DFT results

We ran r²SCAN on a N-for-O substitution in ceria (cerium dioxide) (Fm-3m) (remark: this charge state isn't settled) and found that its Bader charge of the N atom (defect charge +5) is 0.43 e, its Bader charge of the N atom (defect charge +4) is 0.16 e, its Bader charge of the N atom (defect charge +2) is -0.43 e and its Bader charge of the N atom (defect charge -1) is -1.37 e.
When interstitial N in monoclinic ZrO2 (P21/c) is calculated with r²SCAN (remark: the guest may have taken a host atom's site), the Bader charge of the N atom (defect charge -3) is -1.60 e.
When a N-for-O substitution in rutile tin dioxide (P4_2/mnm) is calculated with r²SCAN, the Bader charge of the N atom (defect charge 0) is -1.14 e and the Bader charge of the N atom (defect charge -1) is -1.62 e.
We ran r²SCAN on interstitial N in tetragonal perovskite BTO (remark: the perfect host is probably unstable at 0 K) and found that its Bader charge of the N atom (defect charge +3) is 0.44 e, its Bader charge of the N atom (defect charge +2) is 0.14 e, its Bader charge of the N atom (defect charge 0) is -0.49 e and its Bader charge of the N atom (defect charge -1) is -0.77 e.